Within PBE0-D3(BJ)/SMD//B3LYP-D4 with no outer waters, the aqueous conversion of [Hg(NH2OH)(H2O)5]²⁺ (distorted octahedral, singlet, ligand bound by 1 amine N, protonated at O on N) to [Hg(NH2OH)(H2O)3]²⁺ (tetrahedral, singlet, ligand bound by 1 amine N, protonated at O on N) (balanced by liquid water; ligand, in any protonation state: hydroxylamine) (remark: not checked against measurements) is found to have a Gibbs energy change under standard-state conditions at 25 °C of 5.2 kJ mol⁻¹.
the aqueous conversion of [ZrF5(H2O)]⁻ (octahedral, singlet) to [ZrF5(H2O)2]⁻ (pentagonal bipyramidal, singlet) (balanced by liquid water) was studied in ωB97M-V/SMD//B3LYP-D4 with 12 explicit outer waters and a learned potential's vibrations (remark: not checked against measurements; unsure by about 10 kJ/mol), where its Gibbs energy change under standard-state conditions at 25 °C equals 3.0 kJ mol⁻¹.
the aqueous conversion of [La(HO2)2(H2O)5]⁺ (distorted tricapped trigonal prismatic, singlet, ligand bound by 2 O and 2 OH, protonated at coordinated O ×2) to [La(HO2)2(H2O)4]⁺ (dodecahedral, singlet, ligand bound by 2 O and 2 OH, protonated at coordinated O ×2) (balanced by liquid water; ligand, in any protonation state: peroxide) was studied in LC-ωPBE-D3(BJ)/SMD//B3LYP-D4 with no outer waters (remark: not checked against measurements), where its Gibbs energy change under standard-state conditions at 25 °C equals -9.9 kJ mol⁻¹.
the aqueous conversion of [Zr(CO3)(OH)2(H2O)3] (pentagonal bipyramidal, singlet, ligand bound by 2 O) to [Zr(CO3)(OH)2(H2O)2] (trigonal prismatic, singlet, ligand bound by 2 O) (balanced by liquid water; ligand, in any protonation state: carbonate) was studied in LC-ωPBE-D3(BJ)/SMD//B3LYP-D4 with no outer waters (remark: not checked against measurements), where its Gibbs energy change under standard-state conditions at 25 °C equals 15.9 kJ mol⁻¹.